First-principles data

compound & symmetry & system & theory & surface energy [J/m2] \\
\hline
KCO2H(010) surface & Cmcm & 10.2 Å film & PBEsol & 0.28 \\